Simulation summary

With r²SCAN, we obtain for tetragonal TaNF (#139) a D<sub>calc</sub> of 8.78 g/cm³, an energy relative to the most stable decomposition products of 104 meV/atom, a cohesive energy E<sub>c</sub> of 6.62 eV atom⁻¹ and a density of states at the Fermi level of 0.39 per eV per atom. Calculations on cubic La<sub>2</sub>Re<sub>2</sub>O<sub>7</sub> (#227) with r²SCAN yield a formation energy of -2.6 eV atom⁻¹. With r²SCAN+rVV10, we obtain for trigonal K<sub>3</sub>As<sub>2</sub>F<sub>9</sub> (#150) a formation energy of -2.6 eV atom⁻¹. With r²SCAN+U, we obtain for LiV2O5 (C2/m) a formation energy of -2.4 eV atom⁻¹. Calculations on monoclinic RuO(SeO<sub>3</sub>) (#12) with r²SCAN+rVV10 yield a D<sub>calc</sub> of 5.63 g/cm³, an energy relative to the most stable decomposition products of 31 meV/atom and a cohesive energy E<sub>c</sub> of 4.43 eV atom⁻¹. With r²SCAN, we obtain for MnNi4Al (Cmcm) a formation energy of -0.4 eV atom⁻¹. With r²SCAN linear response, we obtain for Rb2NiPdF6 (P63/mmc) an energy width of the spin-wave dispersion from a linear-response (LR) calculation of 303 meV, a Curie-Weiss temperature from linear response of -583 K, a spin-wave speed c from linear-response exchange parameters of 49.4 km/s and a Néel temperature in the mean-field approximation (linear response) of 793 K. Calculations on orthorhombic AuCOCl (#63) with HSE06+D3 yield a theoretical direct band gap of 4.01 eV, a D<sub>calc</sub> of 5.06 g/cm³ and an energy relative to the most stable decomposition products of 192 meV/atom.